Calculated properties

formula; space group; system; theory; remark; result
amorphous Si3N4 slab terminated by NH2 (4.3 nm⁻²) and NH (4.3 nm⁻²); -; "O atom (in C5HF6O2, which has no bond to the surface; bonded to C; accepting an H bond from N; one of 2 alike) of reacted hexafluoroacetylacetone (enol) (split into C5HF6O2 (with no bond to the surface) and H (on N)), coverage = 0.86/nm2"; HSE06 ΔSCF on r²SCAN+rVV10 geometries; "not checked against measurements; one small patch, and a learned potential made the glass; the surface is metastable, as it has a lower form; other products may be lower"; core-level O 1s binding-energy shift (relative to O bonded to C in gaseous Hhfac) -3.77 eV
monoclinic HfO2(001) film on an amorphous SiO2 substrate; -; "O atom (bonded to 3 Hf at 2.02 to 2.09 Å; 2.9 Å from the defect's centre; 3.2 Å into the monoclinic HfO2 from the interface) at an O vacancy with added 2 H (charge -2; 1.2 Å into the monoclinic HfO2 from the interface) in a stack"; PBEsol ΔSCF on HSE06 geometries; "atoms' shifts narrowly missed their lab check; one small model of the interface"; "O 1s core-level shift relative to the same atom in the defect-free structure -0.48 eV; initial-state contribution to the O 1s core-level shift relative to the same atom without the defect -0.40 eV; contribution of final-state screening to the oxygen 1s XPS shift compared with the same atom without the defect -0.08 eV"
SiO2 film on the Si(001) substrate; -; "O atom (bonded to 1 Si at 1.64 Å and 1 As at 1.80 Å with an angle of 134°; bonded to the added As; 1.9 Å into the amorphous SiO2 from the interface) at a Si dangling bond (backed by three O) with As in place of the Si (charge 0; 3.0 Å into the amorphous SiO2 from the interface) in a stack"; HSE06 ΔSCF; "atoms' shifts narrowly missed their lab check; one small model of the interface"; O 1s core-level shift with respect to the mean binding energy in the interior of a-SiO2 without the defect -1.14 eV
amorphous InGaZnO4; -; "O atom (neighbours Zn at 2.10 Å (which has 4 O), In at 2.11 Å (4 O), In at 2.28 Å (5 O), In at 2.42 Å (5 O); 2.45 Å from the defect) at an O vacancy (charge 0; the missing O was bonded to 3 In; nearest metals In at 1.7 Å, In at 1.8 Å, In at 2.1 Å, Zn at 3.1 Å and In at 3.2 Å)"; HSE06 ΔSCF on r²SCAN geometries; "not checked against measurements; a learned potential made the glass"; O 1s core-level binding energy shift relative to the O average in the defect-free film -0.85 eV
α-cristobalite SiO2(101) with 4.9 Q³ silanols/nm²; -; "O atom (in C2H8AlHfO3; bonded to Al and Hf; accepting an H bond from O) of the adsorbed product of the step Hf-O-H* + AlMe3 → Hf-O-AlMe2* + CH4 (earlier: HfCl4 binds at O-H and loses Cl as HCl, then H2O replaces the grafted group's Cl with OH, releasing HCl (three times)), coverage = 0.61/nm2"; HSE06 ΔSCF on r²SCAN+rVV10 geometries; "not checked against measurements; the product may have lower forms"; O 1s binding energy shift relative to O bonded to 2 H in gas-phase H2O -3.91 eV
uncovered (111) face of CoSi2 with a terminal silicon–cobalt–silicon trilayer; -; "O atom (in OH; bonded to H, and to Si of the surface) of reacted EtCOOH (split into C3H5O (on Co and Si) and OH (on Si)), coverage = 0.91/nm2"; RPBE ΔSCF on r²SCAN+rVV10 geometries; "not checked against measurements; other products may be lower"; core-level O 1s binding-energy shift (relative to O bonded to H and C in gaseous EtCOOH, after adding the adsorbate-free surface's work function) -3.63 eV
amorphous Al2O3 on amorphous InGa3Zn2O8; -; "O atom (bonded to 2 Ga at 1.84 to 1.88 Å and 1 Zn at 1.98 Å; 3.9 Å into the amorphous InGa3Zn2O8 from the interface) in a stack"; HSE06 ΔSCF; "atoms' shifts narrowly missed their lab check; one small model of the interface"; O 1s core-level shift with respect to the mean binding energy in the a-InGa3Zn2O8 interior 0.05 eV
amorphous Al2O3 on an amorphous InGaZn4O7 substrate; -; "O atom (bonded to 3 Al at 1.79 to 1.93 Å; 3.6 Å into the amorphous Al2O3 from the interface) in a stack"; HSE06 ΔSCF; "atoms' shifts narrowly missed their lab check; one small model of the interface; includes this model's interface dipole"; O 1s core-level shift with respect to the mean binding energy in the a-InGaZn4O7 interior 0.68 eV
a-In–Ga–Zn–O with cation ratio In:Ga:Zn = 1:3:6; -; "O atom (neighbours Zn at 1.90 Å (which has 4 O), Zn at 1.97 Å (4 O), Zn at 2.00 Å (4 O), Zn at 2.09 Å (5 O); 3.06 Å from the defect) at an O vacancy holding one H (charge -1; as H on metal; the missing O was bonded to 2 Ga and 2 Zn; nearest metals Ga at 1.3 Å, Zn at 1.8 Å, Zn at 2.0 Å, Zn at 3.1 Å and Ga at 3.6 Å)"; r²SCAN ΔSCF; "not checked against measurements; a learned potential made the glass; metals trap two of the electrons, and in HSE06 such forms are almost never as stable as charge +1; includes a lasting rearrangement of the glass; without the cell's charged background, about 0.2 eV higher per unit of positive charge"; O 1s core-level binding energy shift relative to the O average in the defect-free film -0.18 eV
amorphous In2O3; -; "O atom (of a hydroxyl; neighbours In at 2.20 Å (which has 5 O), In at 2.21 Å (5 O), In at 2.62 Å (6 O); H at 0.995 Å; 1.0 Å from the defect) at interstitial H (charge +1; as a hydroxyl; nearest metals In at 2.6 Å, In at 2.7 Å, In at 2.8 Å, In at 2.9 Å and In at 3.1 Å)"; LAK ΔSCF on r²SCAN geometries; "a learned potential made the glass; without the cell's charged background, about 0.2 eV higher per unit of positive charge"; O 1s core-level binding energy shift relative to the O average in the defect-free film 1.65 eV
amorphous In-Ga mixed oxide with a molar In-to-Ga ratio of 1:2; -; O atom (neighbours Ga at 1.92 Å (which has 4 O), In at 2.05 Å (5 O), In at 2.14 Å (6 O)), defect-free quenched configuration #2; r²SCAN ΔSCF; "not checked against measurements; a learned potential made the glass"; O 1s core-level binding energy shift relative to the O average in the defect-free film -0.64 eV
amorphous In-Zn oxide (In:Zn = 1:3); -; "O atom (neighbours Zn at 2.02 Å (which has 4 O), Zn at 2.04 Å (4 O), In at 2.13 Å (5 O), In at 2.57 Å (6 O), In at 2.62 Å (5 O); 1.77 Å from the defect) at an O vacancy (charge +2; the missing O was bonded to 3 In and 1 Zn; nearest metals In at 2.0 Å, In at 2.2 Å, In at 2.6 Å, Zn at 2.8 Å and Zn at 2.9 Å)"; LAK ΔSCF on r²SCAN geometries; "not checked against measurements; a learned potential made the glass; includes a lasting rearrangement of the glass; without the cell's charged background, about 0.2 eV higher per unit of positive charge"; O 1s core-level binding energy shift relative to the O average in the defect-free film -0.04 eV
a-In–Ga–Zn–O with cation ratio In:Ga:Zn = 2:1:3; -; O atom (of those within 4 Å) whose 1s level changes most at an O vacancy holding one H (charge +1); LAK ΔSCF on r²SCAN geometries; "not checked against measurements; a learned potential made the glass; without the cell's charged background, about 0.2 eV higher per unit of positive charge"; "mean O 1s core-level binding-energy shift over 6 sites (relative to the O mean in the defect-free film) -0.02 eV; O 1s core-level binding energy shift relative to the O average in the defect-free film (minimum over 6 sites) -0.55 eV; O 1s BE shift vs. the defect-free film's O mean (highest of 6 sites) 0.75 eV"
amorphous Al2O3 layer between (001)-oriented TiN electrodes with an additional 5.2 oxygen atoms per square nanometre; -; "O atom (bonded to 2 Al at 1.73 to 1.75 Å with an angle of 145°; 4.1 Å into the amorphous Al2O3 from the electrode's outer plane) in a stack"; PBEsol ΔSCF on r²SCAN geometries; "atoms' shifts narrowly missed their lab check; one small model of the interface; the stack has a lower, rebuilt form; the shift's zero is unsure by a few tenths of an eV"; "O 1s CLS vs. mean BE in a-Al2O3 at 3–5.5 Å from the metal -1.04 eV; O 1s core-level shift in the initial-state approximation with respect to the mean line in the amorphous Al2O3 between 3 and 5.5 Å from the metal -0.86 eV; core-hole screening contribution to the O 1s shift with respect to the average line in the amorphous Al2O3 between 3 and 5.5 Å from the metal -0.18 eV"
Al2O3-on-Al0.25Ga0.75N heterostructure with (0001) substrate orientation; -; "O atom (bonded to 4 Al at 1.83 to 2.01 Å; 2.2 Å from the defect's centre; 2.6 Å into the amorphous Al2O3 from the interface at the Ga face (0001) of Al0.25Ga0.75N) at an O vacancy (charge +2; 0.8 Å into the amorphous Al2O3 from the interface at the Ga face (0001) of Al0.25Ga0.75N) in a stack"; HSE06 ΔSCF; "atoms' shifts narrowly missed their lab check; one small model of the interface; the glass has partly ordered"; O 1s core-level shift with respect to the mean binding energy in the interior of a-Al2O3 without the defect 2.07 eV
amorphous In-Ga mixed oxide with a molar In-to-Ga ratio of 2:1; -; "O atom (neighbours Ga at 1.91 Å (which has 4 O), Ga at 1.98 Å (5 O), In at 2.27 Å (6 O), In at 2.40 Å (3 O); 2.51 Å from the defect) at an O vacancy holding one H (charge -1; as H on metal; the missing O was bonded to 2 In and 1 Ga; nearest metals In at 1.4 Å, In at 1.9 Å, Ga at 2.2 Å, In at 3.4 Å and In at 3.4 Å)"; HSE06 ΔSCF on r²SCAN geometries; "not checked against measurements; a learned potential made the glass; metals trap two of the electrons, and in HSE06 such forms are almost never as stable as charge +1; without the cell's charged background, about 0.2 eV higher per unit of positive charge"; O 1s core-level binding energy shift relative to the O average in the defect-free film 0.29 eV
Al-doped HfO2/SiO2 dielectric stack on the (001) surface of silicon; -; "O atom (bonded to 2 Si at 1.61 to 1.62 Å with an angle of 132°; 2.9 Å into the amorphous SiO2 from the Si/SiO2 interface at the channel's upper face) in a stack"; PBEsol ΔSCF on HSE06 geometries; "atoms' shifts narrowly missed their lab check; one small model of the interface"; "O 1s CLS (ref. mean BE inside a-SiO2 on the upper channel surface) -0.07 eV; O 1s core-level shift in the initial-state approximation, relative to the average for atoms inside the amorphous SiO2 covering the top face of the channel -0.01 eV; screening contribution to the O 1s binding-energy shift, referenced to the average inside the amorphous SiO2 on top of the channel -0.06 eV"
amorphous In-Ga-Zn oxide (In:Ga:Zn = 4:1:1); -; "O atom (neighbours Ga at 1.86 Å (which has 4 O), In at 2.06 Å (6 O), In at 2.17 Å (6 O); 3.73 Å from the defect) at an O vacancy holding one H (charge -1; as H on metal; the missing O was bonded to 3 In and 1 Ga; nearest metals In at 1.6 Å, In at 1.7 Å, In at 2.5 Å, In at 3.3 Å and In at 3.4 Å)"; LAK ΔSCF on r²SCAN geometries; "not checked against measurements; a learned potential made the glass; it may ionize in a larger cell; metals trap two of the electrons, and in HSE06 such forms are almost never as stable as charge +1; without the cell's charged background, about 0.2 eV higher per unit of positive charge"; O 1s core-level binding energy shift relative to the O average in the defect-free film -0.43 eV
metal-insulator-metal structure with Ru(0001) electrodes and an amorphous Al2O3 dielectric; -; "O atom (bonded to 2 Al at 1.74 to 1.79 Å and 1 Ru at 2.11 Å; 2.1 Å into the amorphous Al2O3 from the electrode's outer plane) in a stack"; PBEsol ΔSCF on r²SCAN geometries; "atoms' shifts narrowly missed their lab check; one small model of the interface; the stack has a lower, rebuilt form; the shift's zero is unsure by a few tenths of an eV"; "O 1s CLS vs. mean BE in a-Al2O3 at 3–5.5 Å from the metal -0.80 eV; O 1s core-level shift in the initial-state approximation with respect to the mean line in the amorphous Al2O3 between 3 and 5.5 Å from the metal 0.22 eV; core-hole screening contribution to the O 1s shift with respect to the average line in the amorphous Al2O3 between 3 and 5.5 Å from the metal -1.02 eV"
Si2N2O; Cmc21; B on Si's site, charge -1, atom: O with 1 B at 1.48 Å and 1 Si at 1.60 Å, 1.5 Å from the defect; r²SCAN ΔSCF; such values missed their lab check; "O 1s core-level binding energy shift from the defect-free crystal -1.56 eV; initial-state contribution to the O 1s core-level shift relative to the perfect crystal -1.42 eV; final-state contribution to the O 1s core-level shift relative to the perfect crystal -0.14 eV"
bare NiAl (110) substrate; -; O atom (bonded to 2 Al and Ni of the surface) of reacted N2O (split into N2 (on Ni) and O (on Al and Ni)), coverage = 1.08/nm2; r²SCAN ΔSCF on r²SCAN+rVV10 geometries; "not checked against measurements; other products may be lower"; "O 1s BE shift (after adding the work function of the surface without adsorbates, reference: O attached to N in N2O vapor) -7.19 eV; initial-state contribution to the O 1s core-level shift relative to O bonded to N in gas-phase N2O, with the work function of the adsorbate-free surface added -2.48 eV; final-state effect on the O 1s core-electron binding energy shift from O bonded to N in gaseous N2O, with energy scales aligned by adding the adsorbate-free surface's work function -4.71 eV"
amorphous In-Ga-Zn oxide (In:Ga:Zn = 2:2:1); -; "O atom (of a hydroxyl; neighbours Ga at 1.92 Å (which has 5 O), In at 2.29 Å (6 O), In at 2.43 Å (5 O); H at 1.004 Å; 1.0 Å from the defect) at interstitial H (charge -1; as a hydroxyl; nearest metals Ga at 2.4 Å, Zn at 2.6 Å, Zn at 2.6 Å, In at 2.8 Å and Ga at 2.9 Å)"; r²SCAN ΔSCF; "a learned potential made the glass; it may ionize in a larger cell; metals trap two of the electrons, and in HSE06 such forms are almost never as stable as charge +1; without the cell's charged background, about 0.2 eV higher per unit of positive charge"; O 1s core-level binding energy shift relative to the O average in the defect-free film 1.29 eV
4H-SiC with SiO2 films on its polar faces; -; "O atom (bonded to 2 Si at 1.67 to 1.68 Å with an angle of 120°; 5.9 Å from the defect's centre; 1.0 Å into the amorphous SiO2 from the interface at the Si face (0001) of 4H-SiC) at interstitial H (charge -1; 4.7 Å into the amorphous SiO2 from the interface at the C face (000-1) of 4H-SiC) in a stack"; r²SCAN ΔSCF on HSE06 geometries; "atoms' shifts narrowly missed their lab check; one small model of the interface"; O 1s core-level shift with respect to the mean binding energy in the interior of a-SiO2 without the defect -0.95 eV
amorphous In-Zn mixed oxide with a molar In-to-Zn ratio of 1:5; -; "O atom (of a hydroxyl; neighbours Zn at 1.99 Å (which has 4 O), Zn at 2.00 Å (4 O), Zn at 2.08 Å (4 O); H at 0.977 Å; 0.98 Å from the defect) at interstitial H (charge +1; as a hydroxyl; nearest metals Zn at 2.5 Å, Zn at 2.5 Å, Zn at 2.5 Å, Zn at 2.6 Å and Zn at 2.7 Å)"; HSE06 ΔSCF on r²SCAN geometries; "a learned potential made the glass; without the cell's charged background, about 0.2 eV higher per unit of positive charge"; O 1s core-level binding energy shift relative to the O average in the defect-free film 2.00 eV